Formula; Symmetry; Theory; Remark; Heat of formation [eV/atom]; lab value
Ga7N3As4; R3; optB88-vdW; doubtful: it includes the strain energy of another functional's geometry; -0.25; -
In3Al3P5Bi; Cm; hybrid DFT (HSE06); -; -0.38; -
CsYIn2Cl6; R3; DFT-PBEsol; -; -1.68; -
NbPt6Sn; P4/mmm; MACE-MPA-0 (machine-learned potential); -; -0.51; -
SrCaZrPbO6; R3; DFT (r2SCAN); -; -2.75; -
Cd2GeO4; C2/m; DFT (LDA); -; -1.54; -
Ba3Lu2S6; I4/mmm; DFT (r2SCAN); -; -2.38; -
Be4Se3O; P-43m; DFT-PBEsol; -; -1.05; -
BaCaZn2Ge2; P-3m1; hybrid DFT (HSE06); -; -0.56; -
LiVSe3; Cm; DFT-PBEsol; -; -0.57; -
SrCu3S4; Cmmm; DFT-PBEsol; -; -0.55; -
InGa2AlSb4; C2/m; OFR2; doubtful: it includes the strain energy of another functional's geometry; 0.05; -
Ba6ZrSe6S2; I4/mmm; DFT-PBEsol; -; -1.94; -
NbRh2Al3; P4/mmm; r2SCAN+rVV10; -; -0.89; -
CdBr2; Fm-3m; optB88-vdW; doubtful: it includes the strain energy of another functional's geometry; -0.87; CdBr2 (R-3m): formation enthalpy = -75.8 kcal/mol, or -1.1 eV/atom (298 K)
Ba2FeO3; Immm; DFT-PBEsol; -; -2.19; -
Ga6N5As; P31m; N12; -; -0.30; -
ordered Zr4Hf0.5Ti0.5Ga; I4/mmm; DFT (r2SCAN); -; -0.15; -
Li2CuPS4; I-4; hybrid DFT (HSE06); -; -0.83; -
Na2LaTlI6; R3; r2SCAN+D4; -; -1.63; -
CaMg2Ag3; P4/mmm; rMS-RPBEl; -; -0.26; -
Nb4CN3; P-3m1; DFT (LDA); doubtful: it includes the strain energy of another functional's geometry; -1.33; -
NaLiPbGeS4; I-4; r2SCAN+rVV10+SOC; -; -0.94; -
AgIn2BiS2; I-4m2; DFT-PBEsol; -; -0.18; -